Task: estimate the DFT-PBEsol result for Co2SnWO7 (space group Cm).
Answer: net spin moment 0.55 μB/atom

Q: What does DFT-PBEsol give for Nb4Co7Ge6 (space group Im-3m)?
A: The net spin moment is 0.27 μB/atom.

Q: What does rev-vdW-DF2 give for Ni2Cl3Br (space group C2/m) (ε_biax = +2% in the (001) plane)?
A: The net spin moment is 0.67 μB/atom.

Q: What does DFT-r2SCAN give for Mn2Ir4HgGe (space group R-3m) (biaxially strained by +3% in the (0001) plane, cell otherwise fixed)?
A: The net spin moment is 1.07 μB/atom.